| Formula | Theory | Remark | Si-I distance in the transition state (breaking bond) [Å] | Magnitude of the transition state's imaginary frequency (rigid slab) [cm-1] | Net Bader charge on the adsorbate in the transition state [e] | Zero-point correction to the forward barrier [eV] |
|---|---|---|---|---|---|---|
| elementary step SiCl<sub>2</sub>I<sub>2</sub>* + * → SiCl<sub>2</sub>I* + I* on CoSi<sub>2</sub>(111) with Si termination | rev-vdW-DF2 | - | 2.81 | 35 | -0.15 | -0.03 |
| decomposition of SiIN(CH<sub>3</sub>)<sub>2</sub>* into SiN(CH<sub>3</sub>)<sub>2</sub>* and I* over Si/Ti-terminated TiSi<sub>2</sub>(131) in the C54 phase (lattice constants ordered a < b < c) | rev-vdW-DF2 | the barrier may be far too high, as the path may not begin at the reactant's lowest pose; the path may not begin at the reactant's pose; the saddle is mainly another motion than the bond's breaking | 2.64 | 25 | -0.45 | -0.02 |